Within detailed balance with unit sticking on optB88-vdW//rev-vdW-DF2, Al(dmap)Cl2 adsorbed on Al-terminated Ni2Al3(10-11) (dmap: 1-dimethylamino-2-propoxide) (remark: the same calculation in rev-vdW-DF2 missed its lab check on binding energies) is found to have a log10 k_des(200 °C) in s⁻¹ of -4.6, a log10 k_des(300 °C) in s⁻¹ of -0.7 and a log10 k_des(400 °C) in s⁻¹ of 2.0.